compound & case & method & remark & (-1/-2) charge transition level above the VBM of monolayer MoS$_2$ [eV] \\
\hline
(V_S + H) near the interface of monolayer MoS$_2$ with an overlying amorphous HfO$_2$ film & distance to interface 1 = 1.5 Å, in 1L-MoS$_2$ & TASK & one site in one model; one charge is only metastable; the passivant doesn't stay bonded at the defect; its depth differs with its charge; the same calculation in HSE06 missed its lab check & 2.44 \\